Calculated properties

pyridine adsorbed on bare WC(0001), ending in W, coverage 1.14 × 10¹⁴ cm⁻², molecular state / rev-vdW-DF2 / min. d(N–W), adsorbate N to surface W: 2.08 Å